Simulation summary

Q: What does CCSD(T)//ωB97X-D3(BJ) give for the reaction H₂O₂(g) → 2 OH(g) (parent molecule: hydrogen peroxide) (remark: not checked against measurements)?
A: The bond dissociation energy at 0 K is 2.04 eV.